Simulation summary

When GeWO5 [Pmc21] is calculated with DFT (PBE), the computed energy band gap is 2.22 eV. We ran HSE06@PBE on Cs2PbCdBr5Cl [P4/mmm] and found that its computed energy band gap is 2.18 eV. When the (010) facet of Cd3SSe2 [Imm2] (19.1 Å film) is calculated with WC, the computed energy band gap is 0.99 eV. We ran optB88-vdW on the (010) facet of cotunnite-type barium hydride (10.3 Å film) and found that its computed energy band gap is 2.58 eV.